DFT results

bare (100)-oriented germanium surface with asymmetric dimers in a primitive (2×2) pattern, surface Ge atom (bonded to 3 Ge, and to Cl of the adsorbate; 0.7 Å below the adsorbate-free surface's top heavy atom) beside intact adsorbed Si2Cl6, coverage 0.78 per nm²
functional: HSE06 ΔSCF on r2SCAN+rVV10 geometries
remark: its lab check passed, but had no case like this; a 3p hole stands in for the 3d one; at best metastable, as a reacted form is lower
Ge 3d5/2 BE (vs. E$_{vac}$ of the adsorbate-free surface, one-point calibration to experiment): 34.48 eV
XPS chemical shift of Ge 3d5/2 from the substrate component: 0.66 eV

(2×1)-reconstructed Si$_{0.5}$Ge$_{0.5}$(100) with each dimer atom capped by a single Cl, surface Ge atom (bonded to H and 3 Si; 2.0 Å below the adsorbate-free surface's top heavy atom) beside reacted trisilylamine (split into ClH8NSi3 (with Cl from the slab, with no bond to the surface) and H (on Ge)), coverage 0.82 per nm²
functional: r2SCAN ΔSCF on r2SCAN+rVV10 geometries
remark: its lab check passed, but had no case like this; one random arrangement of the alloy; a 3p hole stands in for the 3d one; other products may be lower
Ge 3d5/2 BE (vs. E$_{vac}$ of the adsorbate-free surface, one-point calibration to experiment): 35.10 eV
XPS chemical shift of Ge 3d5/2 from the substrate component: 0.12 eV
Ge 3d5/2 initial-state shift vs. the substrate line: -0.12 eV
final-state contribution to the Ge 3d5/2 core-level shift relative to the substrate peak: 0.24 eV